First-principles data

- Rb3SrMn2F9 (P-3m1): r²SCAN+U formation energy -3.24 eV per atom
- Sr2Pt3Zn4Ga (P-4m2): r²SCAN formation energy -0.66 eV per atom
- ε-FeSi-type nickel monosilicide: r²SCAN formation energy -0.37 eV per atom [experiment: NiSi (Pnma): formation enthalpy -20.6 kcal/mol (298 K)]
- CaAlB3O7 (Cmme): r²SCAN formation energy -2.96 eV per atom
- K2Y2ZrSe6 (C2/m): r²SCAN+rVV10 formation energy -1.91 eV per atom
- MoCr2Ga (P42/mmc): r²SCAN formation energy 0.01 eV per atom
- AcNb6Cl18 (R-3): r²SCAN+rVV10 formation energy -1.81 eV per atom
- Cs2KNaH4 (P2/m): r²SCAN formation energy -0.21 eV per atom
- Li2TlPdBr6 (P-1): r²SCAN+rVV10 formation energy -0.99 eV per atom
- ordered LaSe0.25S0.75 (Cmmm): r²SCAN+rVV10 formation energy -2.41 eV per atom
- TlY2F7 (Cmmm): r²SCAN formation energy -3.94 eV per atom
- La2Pd4Zn3Ga (P-4m2): r²SCAN formation energy -0.71 eV per atom